Crystal & Space group & System & Functional & Volume [Å3/atom] \\
\hline
Ta5Sb & Cmmm & at 0.5 GPa & r2SCAN & 18.4 \\
cubic Ba$_2$IrO$_6$ & Fm$\bar{3}$m & +1.5% biaxial strain in the (110) plane & HSE06 & 15.5 \\
Ni4In2SnSb & Pm & - & HSE06 & 16.0 \\
monoclinic ordered GeS$_{0.25}$Se$_{0.75}$ & Pm & +1% uniaxial strain along [010] & rev-vdW-DF2 & 23.0 \\